{"formula": "Zr5TaN6", "sg": "C2/m", "case": "(001) slab, top layer 3 Zr, then 3 N", "xc": "r2SCAN", "work function [eV]": 4.47}
{"formula": "MnFe4B2P", "sg": "I4/mcm", "case": "(001) surface, ending in half a plane of P over 2 Fe", "xc": "r2SCAN", "work function [eV]": 4.89}
{"formula": "Ta3Pd2", "sg": "I4/mmm", "case": "(103) slab, top layer a half-occupied layer of Ta, then Ta and Pd", "xc": "r2SCAN", "work function [eV]": 3.96}
{"formula": "Ag3BiSe4", "sg": "C2/m", "case": "(100) slab, top layer Se, then 2 Ag", "xc": "r2SCAN", "work function [eV]": 5.49}
{"formula": "Sr5Ge3", "sg": "I4/mcm", "case": "(101) slab, top layer a half-occupied layer of Sr, then Sr and Ge", "xc": "r2SCAN", "work function [eV]": 2.59}
{"formula": "MnCo5Al4", "sg": "P4/mmm", "case": "(110) slab, top layer MnCo5Al4, then MnCo5Al4", "xc": "r2SCAN", "work function [eV]": 4.92}
{"formula": "BaMg4Sn2", "sg": "P4_2/mnm", "case": "(110) slab, top layer a half-occupied layer of Mg, then Mg2Sn", "xc": "r2SCAN", "work function [eV]": 3.64}
{"formula": "Sr14Al8Ge3", "sg": "R-3", "case": "(10-11) slab, top layer Sr2Al (out of Sr3Al2), then Al", "xc": "r2SCAN", "work function [eV]": 2.79}